Within PET-OMAD-S (machine-learned potential), Nb2LuLaS8 (I-4) (remark: doubtful: the cell and its end members may not have kept one structure) is found to have an energy of mixing from LaNbS4 and LuNbS4 in the I41/a structure of 10.07 meV/atom.